* Sn8C4AsPSe2 (Imm2, orthorhombic): HSE (remark: doubtful: it includes the strain energy of another functional's geometry) heat of formation 0.70 eV per atom
* Ge2TeS3 (C2, monoclinic): HSE heat of formation -0.27 eV per atom
* AlGaTe3 (Cc, monoclinic): GGA-PBEsol heat of formation -0.33 eV per atom
* Ca3Ba3AsP5 (R3, rhombohedral): r²SCAN heat of formation -1.26 eV per atom